At the PBE level, Nb2W2CN3 (Cmmm) shows a DOS near EF (about ±0.2 eV) of 0.514 states/eV per atom.
At the revPBE level, W2CSi (R-3m) (in the unit cell of Ta2CSi) shows a DOS near EF (about ±0.2 eV) of 0.709 states/eV per atom and a Fermi velocity averaged over the Fermi surface of 3.837 10⁵ m/s.